TASK gives Sr2HfPtO6 (Fm-3m) (at 10 GPa) (remark: doubtful) an electron effective mass of 0.42 mₑ.
mBEEF predicts that Mg2Pt2Si3 (C2/m) has a DOS near EF (about ±0.2 eV) of 0.279 states/eV per atom.
r²SCAN+SOC predicts that BaSrPt2Ge6 (Amm2) has an E_f of -0.7 eV/atom.
DFT-PBEsol predicts that Ba3Pb5O8 (I4mm) has a volume per atom of 19 Å3/atom.
DFT-PBEsol predicts that Mg2Zn3S3Te2 (R3m) has a volume per atom of 24 Å3/atom.
rVV10 gives C12H4F4Cl2O2 (P-1) a hole conductivity effective mass (directional harmonic mean) of 2.337 mₑ, an isotropic shear modulus μ (Hill approximation) of 3.36 GPa, a modulus of elasticity (Hill average) of 9.19 GPa and a polycrystalline Poisson's ratio ν (Hill average) of 0.368.
DFT-r2SCAN predicts that Pd6SbTe2 (I4mm) (+0.5% biaxial strain in the (001) plane) has a volume per atom of 19 Å3/atom.
SevenNet-l3i5 (machine-learned potential) predicts that Sr3NiN2O (P4/mmm) (remark: not the ground state) has a bulk modulus B0 of 71 GPa.